Simulation summary

When AlGaO2 [Imm2] is calculated with r²SCAN0 (remark: doubtful: it includes the strain energy of another functional's geometry), the energy of mixing from GaO and AlO in the Immm structure is -54.89 meV/atom.